S-phase Al2CuMg was studied in r²SCAN with spin–orbit coupling (remark: not checked against measurements), where its specific Sharvin conductance, (001) plane equals 0.667 ×10¹⁵ S/m², its specific Sharvin conductance, (100) plane equals 0.616 ×10¹⁵ S/m², its specific Sharvin conductance, (010) plane equals 0.487 ×10¹⁵ S/m², its specific Sharvin conductance, (110) plane equals 0.612 ×10¹⁵ S/m², its specific Sharvin conductance, (101) plane equals 0.665 ×10¹⁵ S/m² and its specific Sharvin conductance, (011) plane equals 0.639 ×10¹⁵ S/m².
Within PBEsol on HSE06 geometries, Se_{O} in alpha-quartz SiO2 in P3_221 (charge +1, spin 1/2, about C1 symmetry, nucleus: O with 2 Si at 1.60 to 1.63 Å, 2.96 Å from the atom with the most spin) is found to have a ¹⁷O A_iso of -4.45 MHz, a ¹⁷O dipolar hyperfine coupling T (A∥ = a_iso + 2T) of -5.40 MHz, a quadrupolar coupling constant χ of oxygen-17 of -4.68 MHz and a net spin within the atom's Voronoi cell of 0.034 electrons.
A free-standing 1.56 nm diameter [111] nanowire of RuAl in Pm-3m (74 atoms per repeat, as Al37Ru37, 300 K, current along the wire, by projection on atomic spheres) was studied in DFT (r2SCAN) (remark: magnetic here, unlike the bulk, perhaps spuriously; functionals differ widely on its moments; the k-mesh may miscount a channel), where its ballistic conductance projected onto the under-coordinated atoms, normalised to the total equals 51.0 %.
the reaction in water in which HF, acting with HCl, cleaves the Si–O bond of a Si(OH)F2-OSiH3 cluster used to model SiO2 (extra explicit H2O: 3, etchant: 1 mol/L, preassociated, mechanism: associative) was studied in ωB97M-V/SMD//B3LYP-D4 (remark: this method missed its lab check), where its gas-phase electronic term ΔE‡_gas of the Gibbs energy of activation at 25 °C equals -52.4 kJ mol⁻¹, its continuum solvation contribution to the Gibbs energy of activation at 25 °C equals 27.1 kJ mol⁻¹, its zero-point energy contribution to the Gibbs free energy of activation at 25 °C equals 14.7 kJ mol⁻¹, its thermal correction to ΔH‡ at 25 °C (ZPE not included) equals -1.5 kJ mol⁻¹ and its contribution of the entropy of activation to ΔG‡ at 25 °C (−TΔS‡) equals 57.4 kJ mol⁻¹.
Within LAK on r²SCAN geometries, a Ga atom (bonded to 4 O; to 5 O without the defect; 2.38 Å from the defect) at an O vacancy holding one H (charge -1; as H on metal; the missing O was bonded to 3 Ga; nearest metals Ga at 1.9 Å, Ga at 2.4 Å, Ga at 2.5 Å, Ga at 2.7 Å and Zn at 3.4 Å) in melt-quenched amorphous InGaZnO4 (quench rate 3 K/ps) (remark: such values missed their lab check; a learned potential made the glass; it may ionize in a larger cell; metals trap two of the electrons, and in HSE06 such forms are almost never as stable as charge +1) is found to have a ⁷¹Ga quadrupolar coupling constant C_Q of 31.9 MHz.
CH3CHCH2* dissociation to CH2CHCH2* + H* at the (0001) surface of ruthenium was studied in harmonic transition-state theory on r²SCAN+rVV10//rev-vdW-DF2 (remark: the same calculation in rev-vdW-DF2 missed its lab check on barriers), where its log₁₀ of the forward rate constant kf (s⁻¹) at 200 °C equals 10.0, its log₁₀ of the forward rate constant kf (s⁻¹) at 300 °C equals 10.5, its log₁₀ of the forward rate constant kf (s⁻¹) at 400 °C equals 10.9, its 300 °C reverse rate constant per site at unit coverages, log10(k/s⁻¹) equals 5.6 and its log10 of the reactive sticking coefficient at 300 °C equals 0.0.
Within hybrid DFT (HSE06), the rock-salt MgO Σ3 (771)/(113)[1-10] asymmetric tilt grain boundary (remark: not checked against measurements) is found to have a grain-boundary energy, γGB of 1.867 J/m2.
Within LAK on r²SCAN geometries, an O atom (bonded to 1 In, 1 Ga and 1 Zn; 3.05 Å from the defect) at an O vacancy holding one H (charge +1; as H on metal; the missing O was bonded to 1 In and 2 Zn; nearest metals Zn at 1.9 Å, In at 2.1 Å, Zn at 2.4 Å, Zn at 3.0 Å and Zn at 3.0 Å) in amorphous In-Ga-Zn-O (In:Ga:Zn = 1:3:6) (remark: such values missed their lab check; a learned potential made the glass) is found to have a NQCC C_Q for ¹⁷O of 4.91 MHz.
Within DFT (PBEsol), Sc/Nb co-substituted Pca2₁ HfO2 (Sc on 12.5% of cation sites, Nb on 12.5% of cation sites) (zero external stress, single Hf24Sc4Nb4O64 SQS cell, concerted ferroelectric switching via tetragonal geometry) (remark: not checked against measurements) is found to have an activation barrier for ferroelectric switching of 71.2 meV per formula unit, an energy offset of the reversed-polarization state from the starting state, without dopant migration of -0.7 meV per formula unit and a c-axis spontaneous polarization, half the polarization change on switching of 55.7 μC/cm².
A Cl atom (in Cl3Hf; bonded to Hf; one of 3 alike) of the adsorbed product of the step O-H* + HfCl4 → O-HfCl3* + HCl on 4H-SiC(0001) surface with one OH bonded to each topmost Si atom (surface coverage 1.02 nm⁻²) was studied in HSE06 ΔSCF on r²SCAN+rVV10 geometries (remark: its lab check passed, but had no case like this; an idealized termination; the product may have lower forms), where its Cl 2p3/2 core-level binding energy (CLBE, from the surface's pre-adsorption vacuum level, aligned to one measured peak) equals 203.29 eV.
Y-doped tetragonal (P42/nmc) ZrO2 with Y on 6.25% of cation sites and compensating vacancies on 1.56% of O sites (+2% biaxial strain relative to the polar phase's (111) plane, lowest-energy orientation for this phase, one Zr30Y2O63 SQS cell) was studied in r²SCAN+rVV10 (remark: not checked against measurements; the tetragonal cell is distorted, and is tetragonal only on average), where its short lattice constant of the pseudocubic cell equals 5.127 Å, its intermediate axis length of the pseudocubic unit cell equals 5.141 Å and its maximum pseudocubic lattice parameter equals 5.243 Å.
Within DFT (PBEsol), a 2-atom Ir cluster on bare Ge(100), with buckled dimers (p(2×2)) (lowest form found, including any reaction with the surface) (remark: the same calculation in r2SCAN+rVV10 missed its lab check; may include a change of the surface itself; an atom lies within the surface; it reacts with the surface, and a lower structure may well be missing) is found to have an Eb = [n E_adatom/slab − E_cluster/slab − (n − 1) E_slab]/n of 1.31 eV, a formation energy per atom with respect to bulk metal of 0.52 eV and a binding energy per atom relative to free atoms (positive = bound) of 7.85 eV.
Within B3LYP-D4/C-PCM, the intermediate in the aqueous cleavage of the Ti-N bond of Ti(OH)3-NH2 (a cluster model of the oxidised surface of a nitride of Ti) by F⁻ (3 further explicit waters, etchant at 1 mol/L, a path on which the metal first binds the new group; at this point: with the bond whole and a new group other than water on the metal) is found to have a titanium–nitrogen separation along the bond to the leaving group of 2.232 Å, a Ti-F bond length (entering group) of 1.920 Å and an angle between the newly formed bond and the leaving-group bond of 161 deg.
Within CCSD(T)//ωB97X-D3(BJ), electron-impact ion-pair formation of Mn⁺ and F⁻ from gas-phase MnF (remark: not checked against measurements) is found to have a reaction threshold energy from thermochemistry at 0 K of 8.67 eV.
Within LAK on r²SCAN geometries, an O atom (neighbours Ga at 1.87 Å (which has 4 O), Ga at 2.00 Å (4 O), In at 2.32 Å (6 O), In at 2.39 Å (5 O); 2.94 Å from the defect) at an O vacancy (charge +1; the missing O was bonded to 1 In and 2 Ga; nearest metals In at 2.0 Å, Ga at 2.0 Å, Ga at 3.1 Å, Ga at 3.1 Å and Ga at 3.5 Å) in amorphous In-Ga oxide (In:Ga = 1:5) (remark: not checked against measurements; a learned potential made the glass; this form is never the stable one in HSE06) is found to have an isotropic ¹⁷O hyperfine constant a_iso of -93.0 MHz, a principal ¹⁷O hyperfine coupling constant of smallest magnitude of -83.0 MHz, a principal ¹⁷O hyperfine coupling constant of intermediate magnitude of -83.0 MHz and a largest-magnitude principal value of the ¹⁷O hyperfine tensor of -114 MHz.
the gas-phase dissociation MeCH=NH⁺ → HCNH + CH3⁺ (parent molecule: ethanimine) was studied in ωB97M-V//ωB97X-D3(BJ) (remark: not checked against measurements), where its energy of dissociation at 0 K equals 4.19 eV.
Within transition-state theory on rev-vdW-DF2//r²SCAN+rVV10, the reaction NH3(g) → NH2* + H* (dissociative adsorption; NH2 goes to the Ga atom and H to the N atom) at two bonded surface atoms (bare Ga and bare N) on clean GaN (11-20) facet (1.14 nm² supercell) (remark: r2SCAN+rVV10 missed its lab check on barriers) is found to have a log10(rate/s⁻¹) per free site from the gas at 1 Torr, 700 °C of 3.7, a log10(rate/s⁻¹) per free site from the gas at 1 Torr, 900 °C of 3.6, a log10(rate/s⁻¹) per free site from the gas at 1 Torr, 1100 °C of 3.5, a lg(k/s⁻¹), adsorbed state → TS, at 700 °C of 6.9, a lg(k/s⁻¹), adsorbed state → TS, at 900 °C of 8.0 and a lg(k/s⁻¹), adsorbed state → TS, at 1100 °C of 8.8.
MoOCl4* dissociation to MoCl4* + O* at the (321) surface of molybdenum was studied in r²SCAN+rVV10//rev-vdW-DF2 (remark: the same calculation in rev-vdW-DF2 missed its lab check; it probably has a faster way to split; only an estimate, as no saddle converged; further bonds break past the saddle), where its barrier height from the adsorbed reactant to the transition state equals 0.32 eV and its apparent activation energy relative to the gas-phase reactant equals -7.27 eV.
Within DFT (PBEsol), V_O in the a-SiO2/W(110) stack (two W(110) electrodes, O excess of 1.8 nm⁻²) (distance to the outermost electrode plane 1.7 Å, interface 2, neighbours: 1 Si, 2 W, sheet density 8.8×10¹³ cm⁻²) (remark: one site in one model; includes a wider rearrangement of the stack; not checked against measurements) is found to have a defect formation energy, EF set by the metal electrode, μ from the total energy of the O2 molecule of 3.74 eV, a scavenging energy for moving this site's O to an interstitial site inside the electrode (negative = favourable) of 3.95 eV and an interface segregation energy of O from this site, nearer interface (negative if favourable) of -0.13 eV.
(Fe_WV_S) pair in suspended monolayer 2H-WS2 was studied in r²SCAN+rVV10 with spin–orbit coupling (remark: such values missed their lab check), where its E(0/+1) - E_VBM equals -0.07 eV, its E_CBM - E(0/+1) equals 1.78 eV, its CTL (+1/0) w.r.t. vacuum equals -5.80 eV, its E(-1/0) - E_VBM equals 1.16 eV, its E_CBM - E(-1/0) equals 0.55 eV and its CTL (0/-1) w.r.t. vacuum equals -4.56 eV.
Within r²SCAN+rVV10, the reaction Si-CH3 + HBr → Si-Br + CH4 of one molecule with one Si-CH3 bond in organosilicate glass (SiCOH) with two methyl groups to three Si (modelled as Si27C18O45H54) (at one 1.85 Å bond picked as typical, with the attacked Si bonded to 3 O and 1 C, and the leaving C to 3 H and 1 Si at angles of 108°, 112° and 113° to the bond) (remark: the glass is a bond-switching model) is found to have a zero-point shift in the energy of the molecular precursor state at the bond (free gas and empty glass as reference) of 0.06 eV and a ΔE_ZPE for the reaction of the free gas with the empty glass, with the by-product removed to the gas phase of 0.08 eV.
Within DFT (r2SCAN), an O atom (bonded to 4 In; 3.09 Å from the defect) at interstitial H (charge -1; as H on metal; nearest metals Ga at 1.7 Å, In at 1.7 Å, Ga at 2.6 Å, In at 2.9 Å and In at 3.4 Å) in amorphous In-Ga oxide (In:Ga = 3:1) (remark: not checked against measurements; a learned potential made the glass; usually not the lowest form at this charge; includes a lasting rearrangement of the glass; without the cell's charged background, about 0.2 eV higher per unit of positive charge; with the core hole its sign may differ) is found to have an initial-state O 1s core-level binding energy shift relative to the O average in the defect-free film of 0.38 eV and a defect-induced initial-state shift in the O 1s binding energy of the same atom of -0.15 eV.
Within hybrid DFT (HSE06), model 2 of the a-SiO2/a-InGaZnO4 interface with a nearby O vacancy and added N (0.5 Å from interface 2 on the amorphous InGaZnO4 side) (remark: one site in one model; a metastable level; this method missed its lab check) is found to have a thermodynamic transition level ε(+1/0) relative to the valence band maximum of amorphous InGaZnO4 of 1.61 eV and a thermodynamic transition level ε(0/-1) relative to the valence band maximum of amorphous InGaZnO4 of 1.43 eV.
Within RPBE//rev-vdW-DF2, acac adsorbed on Ni/Si-terminated NiSi(010) (axes b < a < c) (acac: acetylacetonate) (remark: the same calculation in rev-vdW-DF2 missed its lab check) is found to have an E_form (ref. CH4(g), H2O(g), H2(g)) of 4.93 eV.